{"formula": "tetragonal intermetallic WNi₄", "sg": "I4/mmm, No. 139", "xc": "PBEsol", "net magnetization [μB per atom]": 0.20}
{"formula": "rhombohedral tantalum silicide (Ta₅Si)", "sg": "R-3m, No. 166", "xc": "HSE06", "atomic volume [A^3/atom]": 17.8}
{"formula": "monoclinic silver magnesium indium sulfide (AgMgInS₃)", "sg": "Cm, No. 8", "xc": "PET-OMat-S (machine-learned potential)", "G_VRH [GPa]": 15.88, "VRH Young's modulus [GPa]": 43.20, "Poisson's ratio (Voigt–Reuss–Hill average)": 0.360, "polycrystalline longitudinal sound velocity [km/s]": 4.327, "aggregate shear-wave velocity VS [km/s]": 2.025, "elastic Debye temperature θD [K]": 233.6}
{"formula": "In5P2As2Sb", "sg": "Cm", "xc": "PET-OMat-S (machine-learned potential)", "ΔEf [eV atom⁻¹]": -0.19}